Task: estimate the r²SCAN+U shifted to the HSE06 gap result for YFe(AsO4)2 (I-4m2).
Answer: refractive index at long wavelengths 1.95, electronic permittivity 3.80, refractive index at 589 nm 2.01, birefringence at long wavelengths 0.141, birefringence at 589 nm 0.157 and Abbe number 18

Task: estimate the r²SCAN+rVV10 shifted to the HSE06 gap result for Na3Sr2EuBiSb2 (#38).
Answer: refractive index at long wavelengths 2.82, electronic permittivity 7.94, refractive index at 589 nm 3.08, birefringence at long wavelengths 0.062, birefringence at 589 nm 0.059 and onset of direct absorption at 1 per μm 1.17 eV